Relaxed structures from a DFT study of the reaction CH3* + H* → CH4(g) (recombinative desorption) at two top atoms that face each other across a trough (In-CH3 and N-H) on otherwise clean InN(10-10)

They can include metastable forms and reference structures, such as a clean host or a free molecule. Learned potentials proposed many of the starting structures, and made any amorphous part.

A slab (CH20In48N48), relaxed in r2SCAN+rVV10 with the first 48 atoms held:
117
Lattice="14.1508 0 0 0 11.4112 0 0 0 25" pbc="T T F"
H 0 5.147 6
H 3.538 5.147 6
H 7.075 5.147 6
H 10.613 5.147 6
H 0 10.852 6
H 3.538 10.852 6
H 7.075 10.852 6
H 10.613 10.852 6
H 0 2.487 6.701
H 3.538 2.487 6.701
H 7.075 2.487 6.701
H 10.613 2.487 6.701
H 0 8.193 6.701
H 3.538 8.193 6.701
H 7.075 8.193 6.701
H 10.613 8.193 6.701
In 0 0 7.658
In 3.538 0 7.658
In 7.075 0 7.658
In 10.613 0 7.658
N 0 2.165 7.658
N 3.538 2.165 7.658
N 7.075 2.165 7.658
N 10.613 2.165 7.658
In 0 5.706 7.658
In 3.538 5.706 7.658
In 7.075 5.706 7.658
In 10.613 5.706 7.658
N 0 7.87 7.658
N 3.538 7.87 7.658
N 7.075 7.87 7.658
N 10.613 7.87 7.658
In 1.769 2.853 8.68
In 5.307 2.853 8.68
In 8.844 2.853 8.68
In 12.382 2.853 8.68
N 1.769 5.018 8.68
N 5.307 5.018 8.68
N 8.844 5.018 8.68
N 12.382 5.018 8.68
In 1.769 8.558 8.68
In 5.307 8.558 8.68
In 8.844 8.558 8.68
In 12.382 8.558 8.68
N 1.769 10.723 8.68
N 5.307 10.723 8.68
N 8.844 10.723 8.68
N 12.382 10.723 8.68
N 1.789 2.137 10.71
N 5.307 2.132 10.698
N 8.824 2.137 10.71
N 12.382 2.13 10.705
In 1.763 5.648 10.733
In 8.85 5.648 10.733
In 5.307 5.651 10.731
In 12.382 5.651 10.737
N 1.762 7.834 10.7
N 5.307 7.837 10.702
N 8.851 7.834 10.7
N 12.382 7.835 10.703
In 1.772 11.374 10.736
In 5.307 11.376 10.724
In 8.841 11.374 10.736
In 12.382 11.364 10.741
In 0.009 2.839 11.698
In 3.569 2.85 11.746
In 7.044 2.85 11.746
In 10.604 2.839 11.698
N 3.533 5.003 11.741
N 7.08 5.003 11.741
In 3.53 8.542 11.679
In 7.083 8.542 11.679
In 10.616 8.554 11.694
In 14.148 8.554 11.694
N 10.616 4.994 11.764
N 14.148 4.994 11.764
N 0.007 10.708 11.776
N 3.553 10.697 11.778
N 7.06 10.697 11.778
N 10.606 10.708 11.776
In 3.489 0.019 13.834
In 7.125 0.019 13.834
N 0 2.114 13.786
N 10.613 2.114 13.786
N 3.587 2.151 13.805
N 7.026 2.151 13.805
N 0 7.818 13.776
N 3.507 7.8 13.76
N 7.107 7.8 13.76
N 10.613 7.818 13.776
In 3.55 5.609 13.858
In 7.063 5.609 13.858
In 0.005 5.658 13.879
In 10.608 5.658 13.879
In 10.615 11.376 13.896
In 14.149 11.375 13.896
In 1.79 2.986 14.543
In 8.823 2.987 14.542
In 12.382 3.007 14.545
In 5.307 8.511 14.519
In 1.759 8.706 14.541
In 8.854 8.706 14.541
In 12.382 8.694 14.546
N 1.769 5.011 14.814
N 5.307 5.029 14.793
N 8.844 5.011 14.813
N 12.382 5.028 14.822
N 5.307 10.614 14.758
N 1.784 10.726 14.842
N 8.829 10.726 14.843
N 12.382 10.713 14.833
In 5.306 2.937 15.014
H 5.306 10.911 15.735
C 5.306 1.888 16.925
H 4.418 1.257 17.019
H 6.197 1.262 17.019
H 5.304 2.606 17.744
